Computed values

- LaTa3O9 (Pnma): r²SCAN self-trapping energy of the hole polaron 0.53 eV, self-trapped hole level depth 1.54 eV
- Cs1 H2 Rb1 S1 Se1 (Pm): r2SCAN+rVV10 self-trapping energy of the hole polaron 0.68 eV, self-trapped hole level depth 2.24 eV